First-principles data

| Compound | Space group | Theory | Remark | Result |
|---|---|---|---|---|
| BaTeSe3 | P21/c | r2SCAN+rVV10 | - | elastic constant C11 55.3 GPa |
| Cu2AlSnSe4 | I-42m | r2SCAN | - | elastic constant C66 0.7 GPa |
| Na2Ca2Ta3O10 | I4/mmm | r2SCAN | - | elastic constant C44 27.3 GPa |
| Ta2Te | C2/m | r2SCAN | - | elastic constant C46 -2.1 GPa |
| Ba2Rh3PdSn4 | P-4m2 | r2SCAN | - | elastic constant C44 6.6 GPa; elastic constant C66 9.6 GPa |
| Ca11Re4O24 | I41 | r2SCAN | - | elastic constant C16 -9.0 GPa |
| Ca2Pt4Ga3Sn | P-4m2 | r2SCAN | - | elastic constant C66 43.6 GPa |
| Co3TeO8 | C2/m | r2SCAN+U+rVV10 | - | elastic constant C44 15.3 GPa; elastic constant C55 13.7 GPa; elastic constant C66 160 GPa; elastic constant C15 -3.7 GPa; elastic constant C25 4.8 GPa; elastic constant C35 0.0 GPa |
| Ag2CuTeSe4 | I-4 | r2SCAN+rVV10 | - | elastic constant C16 3.1 GPa |
| Sr2Ag4In3Al | P-4m2 | r2SCAN | - | elastic constant C44 4.1 GPa |
| CrVO4 | C2/m | r2SCAN+U | - | elastic constant C25 -2.9 GPa |
| V2Ga2Al7 | C2/m | r2SCAN | - | elastic constant C46 0.2 GPa |
| Ca3Cu2Zn2Sb4 | P-3m1 | r2SCAN | - | elastic constant C44 12.8 GPa; elastic constant C14 -1.4 GPa |
| Ti2NbMo | F-43m | r2SCAN | - | elastic constant C44 17.0 GPa |
| LaGaN | Cmcm | r2SCAN | - | elastic constant C66 14.8 GPa |
| MgVF5 | C2/c | r2SCAN+U | elastically unstable | elastic constant C46 36.5 GPa |
| ScTi2ZnN | P4/mmm | r2SCAN | - | elastic constant C66 86.5 GPa |
| La2HfPt3Ge4 | P-4m2 | r2SCAN | - | elastic constant C44 18.3 GPa |
| TiP3TeO12 | R3c | r2SCAN | - | elastic constant C12 95.9 GPa |
| Fe6Co | R-3 | r2SCAN | - | elastic constant C44 54.2 GPa; elastic constant C14 23.0 GPa |
| CsMo6Se7 | R-3 | r2SCAN | - | elastic constant C14 2.1 GPa |
| Ba2MgSbO6 | Fm-3m | r2SCAN | - | elastic constant C44 60.2 GPa |
| LaRhPdSb2 | P4/nmm | r2SCAN | - | elastic constant C44 17.1 GPa |
| V2CrMn | Fm-3m | r2SCAN | - | elastic constant C12 46.7 GPa; elastic constant C44 39.4 GPa |
| Ta2FeCoRh2Zn2 | P-4m2 | r2SCAN | - | elastic constant C66 30.6 GPa |
| La2TaMoN5 | P21 | r2SCAN | - | elastic constant C15 -21.9 GPa; elastic constant C25 0.3 GPa |
| V3MoCr4 | Pmmm | r2SCAN | - | elastic constant C66 61.9 GPa |
| La4AgAl | P21/m | r2SCAN | - | elastic constant C44 12.8 GPa; elastic constant C25 2.9 GPa |
| ScTaMn4 | R3m | r2SCAN | - | elastic constant C11 209 GPa; elastic constant C12 5.0 GPa; elastic constant C13 22.1 GPa |
| V7Ru | Im-3m | r2SCAN | - | elastic constant C44 24.2 GPa |
| vanadium tetraphosphide | C2/c | r2SCAN | - | elastic constant C46 -16.9 GPa |
| SrCuAuGe2 | I-4m2 | r2SCAN | - | elastic constant C12 28.7 GPa; elastic constant C44 24.4 GPa |